When a Ga atom (bonded to 5 O; 3.28 Å from the defect) at interstitial H (charge -1; as H on metal; nearest metals Ga at 1.5 Å, Ga at 2.3 Å, Ga at 2.9 Å, Ga at 3.3 Å and In at 3.4 Å) in In-Ga-O in the amorphous phase (In:Ga at. ratio 1:5) is calculated with HSE06 on r2SCAN geometries (remark: such values missed their lab check; a learned potential made the glass; usually not the lowest form at this charge), the gallium-71 quadrupolar coupling C_Q is -20.5 MHz. We ran DFT-r2SCAN on interstitial In near the interface of amorphous HfO2 on amorphous In3GaZn2O8 (0.5 Å into the amorphous HfO2 from interface 1, bonded to 5 O at charge +3, bonded to 5 O + 1 Zn at charge +1) (remark: one site in one model; a metastable level in HSE06; includes a wider rearrangement of the stack; the defect moves or rebonds away from this site; not converged with the cell's size; the same calculation in HSE06 missed its lab check) and found that its +2/+1 trap level above the valence band edge of amorphous In₃GaZn₂O₈ is 0.65 eV. We ran harmonic transition-state theory on r2SCAN+rVV10//rev-vdW-DF2 on the reaction AlH(CH3)2* → Al(CH3)2* + H* on Al/Sc-terminated Al3Sc(111) precovered with 8.6 Br per nm² (1.16 nm² cell) (remark: the same calculation in rev-vdW-DF2 missed its lab check on clean surfaces' barriers; the saddle has no imaginary mode on a rigid slab) and found that its log10 of the forward rate constant in s⁻¹ at 200 °C is 12.6, its log10 of the forward rate constant in s⁻¹ at 300 °C is 12.6 and its log10 of the forward rate constant in s⁻¹ at 400 °C is 12.6. We ran rev-vdW-DF2 on fluorine transfer from adsorbed CH₃F to the Si-terminated HfSi(210) surface (b < c < a setting) to form adsorbed CH₃ (remark: this method missed its lab check; a structure isn't fully relaxed) and found that its transition-state energy relative to the adsorbed reactant is 0.57 eV and its transition-state energy referenced to the vapour-phase reactant is -0.04 eV. When monolayer WSe2 on a polar monolayer of CuBiP2Se6 (2×2 on 1×1 cells, the polar layer strained to fit, the polar layer's dipole towards WSe2, which lies on its side with the Cu) is calculated with optB86b-vdW (remark: not checked against measurements), the WSe₂ VBM with respect to the vacuum level below the polar layer is -5.621 eV, the CBM offset ΔE_CBM of WSe₂ referenced to the polar layer is 0.576 eV and the WSe₂ conduction band edge position versus the vacuum level outside the polar layer's bottom surface is -4.072 eV. We ran r2SCAN ΔSCF on r2SCAN+rVV10 geometries on a surface O atom (bonded to Zn and Ga, and to Al of the adsorbate; 1.0 Å below the adsorbate-free surface's top heavy atom) beside the adsorbed product of the step O-H* + O-AlMe(OiPr)* → (O)2Al(OiPr)* + CH4 (earlier: AlMe2(OiPr) monomer binds at O-H and loses Me as CH4) on OH-terminated amorphous InGaZnO₄ (6.9 OH nm⁻²) (adsorbate coverage of 0.86 per nm²) (remark: its lab check passed, but had no case like this; one small patch, and a learned potential made the glass; the surface is metastable, as it has a lower form; the product may have lower forms) and found that its O 1s core-level binding energy (CLBE, from the surface's pre-adsorption vacuum level, aligned to one measured peak) is 535.34 eV, its O 1s relative binding energy (substrate line set to zero) is 0.79 eV, its O 1s CLS in the initial-state approximation, relative to the substrate peak is -0.13 eV and its O 1s XPS shift due to final-state effects, measured from the substrate's own peak is 0.92 eV. When an O vacancy holding one H (charge 0; as H on metal; the missing O was bonded to 3 Ga; nearest metals Ga at 1.6 Å, Ga at 1.7 Å, Ga at 2.3 Å, Ga at 3.3 Å and Ga at 3.4 Å) in Ga-Zn-O in the amorphous phase (Ga:Zn at. ratio 5:1) is calculated with HSE06 on r2SCAN geometries (remark: not checked against measurements; a learned potential made the glass; this form is never the stable one in HSE06), the second-moment width √M_2 of the full In, Ga and H ESR hyperfine envelope is 103.9 mT, the standard deviation of the full EPR spectrum due to In, Ga and H hyperfine splittings excluding the largest-contributing nucleus is 11.6 mT and the unpaired-spin participation ratio relative to the cell size (about 170 atoms) is 0.034. We ran r2SCAN ΔSCF on r2SCAN+rVV10 geometries on a C atom (bonded to 3 H and O) of intact adsorbed SiMe3(OMe) on fluorinated m-HfO₂(1̄11) at a coverage of 18.3 F atoms nm⁻² (adsorbate coverage of 0.76 per nm²) (remark: not checked against measurements; the surface is metastable, as it has a lower form; a bond of the surface opens) and found that its C 1s XPS binding-energy shift relative to C bonded to 3 H and O in gas-phase trimethylmethoxysilane is 1.33 eV, its initial-state part of the C 1s shift (relative to C bonded to 3 H and O in gaseous SiMe3(OMe)) is 2.41 eV and its final-state (screening) part of the C 1s shift (relative to C bonded to 3 H and O in gaseous SiMe3(OMe)) is -1.08 eV. We ran DFT-r2SCAN on a Zn atom (bonded to 4 O; 3.10 Å from the defect) at interstitial H (charge -1; as a hydroxyl; nearest metals Zn at 2.4 Å, Zn at 2.5 Å, Zn at 2.7 Å, Zn at 2.8 Å and Zn at 2.8 Å) in amorphous In-Zn oxide (In:Zn = 1:5) (remark: not checked against measurements; a learned potential made the glass; it may ionize in a larger cell; metals trap two of the electrons, and in HSE06 such forms are almost never as stable as charge +1; without the cell's charged background, about 0.2 eV higher per unit of positive charge; with the core hole its sign may differ) and found that its initial-state Zn 1s core-level binding energy shift relative to the Zn average in the defect-free film is 0.14 eV and its change in the atom's initial-state Zn 1s binding energy on introducing the defect is -0.01 eV. We ran r2SCAN+rVV10 on the band of the O-H stretch of hydrogen-bonded OH bonded to two La and Mo (one mode per cell) at the reacting site after the step O-H* + MoO2Cl2 → O-MoO2Cl* + HCl on La₂O₃(0001) (hexagonal, hydroxylated, 10.0 OH/nm²) (in-plane cell area of 1.2 nm²) (remark: not checked against measurements; one of several forms of this termination; the product may have lower forms) and found that its surface-normal component of the infrared intensity per cell is 0.0 km/mol. We ran HSE06 on r2SCAN geometries on a Ga atom (bonded to 4 O; 2.85 Å from the defect) at interstitial H (charge +1; as a hydroxyl; nearest metals Ga at 2.4 Å, Zn at 2.5 Å, Zn at 2.6 Å, Zn at 2.8 Å and Ga at 2.9 Å) in amorphous Ga-Zn oxide (Ga:Zn = 1:2) (remark: such values missed their lab check; a learned potential made the glass; includes a lasting rearrangement of the glass) and found that its gallium-71 quadrupolar coupling C_Q is 10.2 MHz. When a free-standing (100) film of 6 cation layers cut from non-polar orthorhombic (Pbcn) ZrO2 (indexed on a 5.0 × 5.6 × 5.2 Å cell, with 1 HF taken up on each face per 29 Å² cell) is calculated with PBEsol on r2SCAN+rVV10 geometries (remark: not checked against measurements; the Pbcn crystal isn't quite a minimum; sensitive to the arrangement of H), the absolute vacuum-level difference between the two surfaces is 0.00 eV.